Formula; System; Theory; Remark; Result
the gas-phase protolysis Pt(MeCp)(CH3)3 + HBr → Pt(CH3)3Br + MeCpH; MeCpH: 1-methylcyclopentadiene; ωB97M-V//ωB97X-D3(BJ); -; "Eckart κ(T) for the highest transition state at T = 100 °C 1; Eckart κ(T) for the highest transition state at T = 200 °C 1; Eckart κ(T) for the highest transition state at T = 300 °C 1; Eckart κ(T) for the highest transition state at T = 400 °C 1"
protolytic ligand substitution of Al(CH3)2Cl(g) with (CH3)3CNH2(g) that produces Al((CH3)3CNH)(CH3)Cl(g) and releases CH4(g); -; ωB97M-V//ωB97X-D3(BJ); -; "Eckart κ(T) for the highest transition state at T = 100 °C 3.3; Eckart κ(T) for the highest transition state at T = 200 °C 2.1; Eckart κ(T) for the highest transition state at T = 300 °C 1.7; Eckart κ(T) for the highest transition state at T = 400 °C 1.5"
gas-phase oxidative-addition pathway from IrCl(CO)3 + CH3OH to IrH(CH3O)Cl(CO)3; -; ωB97M-V//ωB97X-D3(BJ); -; "Eckart κ(T) for the highest transition state at T = 100 °C 4.9; Eckart κ(T) for the highest transition state at T = 200 °C 2.4; Eckart κ(T) for the highest transition state at T = 300 °C 1.8; Eckart κ(T) for the highest transition state at T = 400 °C 1.5"
gas-phase oxidative-addition pathway from Mo(CH2CHCHCH2)2 + CH3CH2I to Mo(CH2CHCHCH2)2(C2H5)I; -; ωB97M-V//ωB97X-D3(BJ); -; "Eckart tunnelling correction κ at 100 °C for the highest transition state in the singlet channel 1; Eckart tunnelling correction κ at 200 °C for the highest transition state in the singlet channel 1; Eckart tunnelling correction κ at 300 °C for the highest transition state in the singlet channel 1; Eckart tunnelling correction κ at 400 °C for the highest transition state in the singlet channel 1"
the gas-phase protolysis Si(CH3)3(N(CH3)2) + HBr → SiBr(CH3)2(N(CH3)2) + CH4; -; ωB97M-V//ωB97X-D3(BJ); -; "Eckart κ(T) for the highest transition state at T = 100 °C 1.1; Eckart κ(T) for the highest transition state at T = 200 °C 1.1; Eckart κ(T) for the highest transition state at T = 300 °C 1; Eckart κ(T) for the highest transition state at T = 400 °C 1"
gas-phase protolysis WHCp2I + HI → WCp2I2 + H2; -; ωB97M-V//ωB97X-D3(BJ); -; "Eckart κ(T) for the highest transition state at T = 100 °C 1.2; Eckart κ(T) for the highest transition state at T = 200 °C 1.1; Eckart κ(T) for the highest transition state at T = 300 °C 1.1; Eckart κ(T) for the highest transition state at T = 400 °C 1.1"
the gas-phase oxidative addition PtCl2(CO)2 + Cl2 → PtCl4(CO)2; -; ωB97M-V//ωB97X-D3(BJ); spin-contaminated; "Eckart κ(T) for the highest transition state at T = 100 °C 1.3; Eckart κ(T) for the highest transition state at T = 200 °C 1.2; Eckart κ(T) for the highest transition state at T = 300 °C 1.1; Eckart κ(T) for the highest transition state at T = 400 °C 1.1"
gas-phase reaction of WOF4 with CH3CH(CH3)OH giving WO(CH3CH(CH3)O)F3 and HF; -; ωB97M-V//ωB97X-D3(BJ); -; "Eckart κ(T) for the highest transition state at T = 100 °C 1; Eckart κ(T) for the highest transition state at T = 200 °C 1; Eckart κ(T) for the highest transition state at T = 300 °C 1; Eckart κ(T) for the highest transition state at T = 400 °C 1"
gas-phase ligand-exchange reaction TaH3Cl2 + SiH4 → TaH4Cl + SiH3Cl; -; ωB97M-V//ωB97X-D3(BJ); -; "Eckart κ(T) for the highest transition state at T = 100 °C 1; Eckart κ(T) for the highest transition state at T = 200 °C 1; Eckart κ(T) for the highest transition state at T = 300 °C 1; Eckart κ(T) for the highest transition state at T = 400 °C 1"
gas-phase ligand-exchange reaction SnCl4 + BBr3 → SnBrCl3 + BBr2Cl; -; ωB97M-V//ωB97X-D3(BJ); -; "Eckart κ(T) for the highest transition state at T = 100 °C 1; Eckart κ(T) for the highest transition state at T = 200 °C 1; Eckart κ(T) for the highest transition state at T = 300 °C 1; Eckart κ(T) for the highest transition state at T = 400 °C 1"
gas-phase ligand-exchange reaction WOF4 + Al(C2H5)3 → WO(C2H5)F3 + Al(C2H5)2F; -; ωB97M-V//ωB97X-D3(BJ); -; "Eckart κ(T) for the highest transition state at T = 100 °C 1; Eckart κ(T) for the highest transition state at T = 200 °C 1; Eckart κ(T) for the highest transition state at T = 300 °C 1; Eckart κ(T) for the highest transition state at T = 400 °C 1"
protolytic ligand substitution of PtF6(g) with CH3C(O)OH(g) that produces Pt(CH3C(O)O)F5(g) and releases HF(g); -; ωB97M-V//ωB97X-D3(BJ); -; "Eckart κ(T) for the highest transition state at T = 100 °C 1; Eckart κ(T) for the highest transition state at T = 200 °C 1; Eckart κ(T) for the highest transition state at T = 300 °C 1; Eckart κ(T) for the highest transition state at T = 400 °C 1"
abstraction SiCl(CH3)3(g) + SiCl3(g) → Si(CH3)3(g) + SiCl4(g); -; ωB97M-V//ωB97X-D3(BJ); -; "Eckart κ(T) for the highest transition state at T = 100 °C 1; Eckart κ(T) for the highest transition state at T = 200 °C 1; Eckart κ(T) for the highest transition state at T = 300 °C 1; Eckart κ(T) for the highest transition state at T = 400 °C 1"
gas-phase proton-transfer reaction W(OH)Cl5 + H2O → W(OH)2Cl4 + HCl; -; ωB97M-V//ωB97X-D3(BJ); -; "Eckart κ(T) for the highest transition state at T = 100 °C 1.5; Eckart κ(T) for the highest transition state at T = 200 °C 1.3; Eckart κ(T) for the highest transition state at T = 300 °C 1.2; Eckart κ(T) for the highest transition state at T = 400 °C 1.1"
vapor-phase reaction MeCpPtMe3 + TiCl4 ⟶ MeCpPtMe2Cl + Ti(CH3)Cl3; -; ωB97M-V//ωB97X-D3(BJ); -; "Eckart κ(T) for the highest transition state at T = 100 °C 1; Eckart κ(T) for the highest transition state at T = 200 °C 1; Eckart κ(T) for the highest transition state at T = 300 °C 1; Eckart κ(T) for the highest transition state at T = 400 °C 1"
the gas-phase ligand exchange Al(CH3)2Cl + SiH2I2 → Al(CH3)2I + SiH2ClI; -; ωB97M-V//ωB97X-D3(BJ); -; "Eckart κ(T) for the highest transition state at T = 100 °C 1; Eckart κ(T) for the highest transition state at T = 200 °C 1; Eckart κ(T) for the highest transition state at T = 300 °C 1; Eckart κ(T) for the highest transition state at T = 400 °C 1"
gas-phase proton-transfer reaction InCl3 + PH3 → In(PH2)Cl2 + HCl; -; ωB97M-V//ωB97X-D3(BJ); -; "Eckart κ(T) for the highest transition state at T = 100 °C 1.8; Eckart κ(T) for the highest transition state at T = 200 °C 1.4; Eckart κ(T) for the highest transition state at T = 300 °C 1.3; Eckart κ(T) for the highest transition state at T = 400 °C 1.2"
gas-phase ligand-exchange reaction NiCl2 + SiH2Cl2 → NiHCl + SiHCl3; -; ωB97M-V//ωB97X-D3(BJ) (ωB97X-V for some structures); -; "Eckart κ(T) for the highest transition state at T = 100 °C 1; Eckart κ(T) for the highest transition state at T = 200 °C 1; Eckart κ(T) for the highest transition state at T = 300 °C 1; Eckart κ(T) for the highest transition state at T = 400 °C 1"
gas-phase oxidative-addition pathway from CoH(PF3)3 + Si2H6 to CoH(SiH3)2(PF3)3; -; ωB97M-V//ωB97X-D3(BJ); -; "Eckart κ(T) for the highest transition state at T = 100 °C 1; Eckart κ(T) for the highest transition state at T = 200 °C 1; Eckart κ(T) for the highest transition state at T = 300 °C 1; Eckart κ(T) for the highest transition state at T = 400 °C 1"
gas-phase ligand exchange Co(tmeda)Cl2 + SiH2I2 → Co(tmeda)ClI + SiH2ClI; tmeda: tetramethylethylenediamine; ωB97M-V//ωB97X-D3(BJ); -; "Eckart κ(T) for the highest transition state at T = 100 °C 1; Eckart κ(T) for the highest transition state at T = 200 °C 1; Eckart κ(T) for the highest transition state at T = 300 °C 1; Eckart κ(T) for the highest transition state at T = 400 °C 1"
gas-phase protolysis Ru(acac)2(CO)2 + HI → Ru(acac)I(CO)2 + Hacac; Hacac: acetylacetone (enol), acac: acetylacetonate; ωB97M-V//ωB97X-D3(BJ) (ωB97X-V for some structures); -; "Eckart κ(T) for the highest transition state at T = 100 °C 1; Eckart κ(T) for the highest transition state at T = 200 °C 1; Eckart κ(T) for the highest transition state at T = 300 °C 1; Eckart κ(T) for the highest transition state at T = 400 °C 1"
the gas-phase protolysis Sn(OH)3Cl + H2O → Sn(OH)4 + HCl; -; ωB97M-V//ωB97X-D3(BJ); -; "Eckart κ(T) for the highest transition state at T = 100 °C 1; Eckart κ(T) for the highest transition state at T = 200 °C 1; Eckart κ(T) for the highest transition state at T = 300 °C 1; Eckart κ(T) for the highest transition state at T = 400 °C 1"
gas-phase abstraction Pt(MeCp)(CH3)3 + Br → Pt(cyclo[C(CH2)CHCHCHCH])(CH3)3 + HBr; -; ωB97M-V//ωB97X-D3(BJ); -; "Eckart κ(T) for the highest transition state at T = 100 °C 1; Eckart κ(T) for the highest transition state at T = 200 °C 1; Eckart κ(T) for the highest transition state at T = 300 °C 1; Eckart κ(T) for the highest transition state at T = 400 °C 1"
oxidative insertion of Ru(dmbd)(CO)2 into HF affording RuH(dmbd)F(CO)2 in the gas phase; dmbd: 2,3-dimethylbutadiene; ωB97M-V//ωB97X-D3(BJ); -; "Eckart κ(T) for the highest transition state at T = 100 °C 2.3; Eckart κ(T) for the highest transition state at T = 200 °C 1.6; Eckart κ(T) for the highest transition state at T = 300 °C 1.4; Eckart κ(T) for the highest transition state at T = 400 °C 1.3"